* orthorhombic Nb5Ge in Cmmm, #65: BLYP density of states within about 0.4 eV of the Fermi level 0.879 states/eV per atom
* NbRuPt2 in P4/mmm: DFT (PBEsol) bulk modulus 295 GPa